Simulation summary

- polar orthorhombic (Pca21) Hf0.5Zr0.5O2, (111) film at 0% biaxial strain, one quasi-random Hf16Zr16O64 cell, uniform polarization reversal with the polar and spacer layers swapping roles: DFT-LDA (remark: not checked against measurements) half the switched polarization along c 56.6 μC/cm²
- wurtzite Al0.75Sc0.25N with Zn on 6.25% of the cation sites and compensating vacancies on 2.08% of the N sites, zero pressure, single Al33Sc12Zn3N47 SQS realization, uniform (no nucleation or domain walls) switching through the layered hexagonal structure: DFT-LDA half the switched polarization along c 114.1 μC/cm²
- w-Ga0.75Sc0.25N:B with B at 8.33% of cation sites, zero pressure, single Ga32Sc12B4N48 SQS realization, uniform (no nucleation or domain walls) switching through the layered hexagonal structure: DFT-LDA half the switched polarization along c 128.7 μC/cm²
- ZrO2 in the polar orthorhombic Pca2_1 phase, (111) film, ε_biax = +2%, homogeneous ferroelectric switching, layer-swapping path (polar to spacer, spacer to polar): GGA-PBEsol (remark: not checked against measurements) half the switched polarization along c 48.6 μC/cm²
- wurtzite ZnO, (0001) film at +3% biaxial strain, uniform polarization reversal through the layered hexagonal structure: r2SCAN meta-GGA half the switched polarization along c 71.7 μC/cm²
- w-AlN:Y with Y at 16.7% of cation sites, (0001) film, +1% biaxial strain, Al40Y8N48 SQS cell, homogeneous polarization switching via the h-BN-like structure: GGA-PBEsol half the switched polarization along c 113.5 μC/cm²
- wurtzite ZnO with Mg on 16.7% of the cation sites, (0001) film at +3% biaxial strain, one quasi-random Zn40Mg8O48 cell, uniform polarization reversal through the layered hexagonal structure: DFT-LDA half the switched polarization along c 72.6 μC/cm²
- w-Ga0.75Sc0.25N:Gd with Gd at 12.5% of cation sites, zero pressure, single Ga30Sc12Gd6N48 SQS realization, uniform (no nucleation or domain walls) switching through the layered hexagonal structure: r2SCAN meta-GGA half the switched polarization along c 108.0 μC/cm²
- wurtzite Al0.75Sc0.25N with O on 6.25% of the anion sites and compensating vacancies on 2.08% of the cation sites, stress-free, one quasi-random Al35Sc12N45O3 cell, uniform polarization reversal through the layered hexagonal structure: r2SCAN+rVV10 half the switched polarization along c 112.6 μC/cm², mean anion–cation relative displacement 1.078 Å, effective charge of an anion over its travel -2.93 e
- w-Al0.67Sc0.33N:Ga with Ga at 8.33% of cation sites, (0001) film, -2% biaxial strain, Al28Sc16Ga4N48 SQS cell, homogeneous polarization switching via the h-BN-like structure: GGA-PBEsol half the switched polarization along c 123.1 μC/cm²
- w-ZnO:Mg with Mg at 16.7% of cation sites, zero pressure, single Zn40Mg8O48 SQS realization, uniform (no nucleation or domain walls) switching through the layered hexagonal structure: r2SCAN+rVV10 half the switched polarization along c 84.1 μC/cm², mean anion–cation relative displacement 1.230 Å, effective charge of an anion over its travel -2.00 e
- wurtzite Al0.75Sc0.25N with Y on 8.33% of the cation sites, (0001) film at +2% biaxial strain, one quasi-random Al32Sc12Y4N48 cell, uniform polarization reversal through the layered hexagonal structure: DFT-LDA half the switched polarization along c 92.1 μC/cm²